DFT results

Compound & Case & Theory & Remark & ΔEB(Zn 1s, initial state) with respect to the pristine-film Zn average [eV] & Initial-state Zn 1s core-level shift (CLS) from the same atom's binding energy in the pristine structure [eV] \\
\hline
amorphous InGaZnO4 generated with a cooling rate of 270 K/ps & Zn atom (bonded to 5 O; 3.26 Å from the defect) at interstitial H (charge -1; as H on metal; nearest metals Zn at 1.7 Å, In at 1.8 Å, Ga at 2.5 Å, Zn at 3.3 Å and Zn at 3.3 Å) & r2SCAN & not checked against measurements; a learned potential made the glass; usually not the lowest form at this charge; without the cell's charged background, about 0.2 eV higher per unit of positive charge; with the core hole its sign may differ & -0.16 & -0.11 \\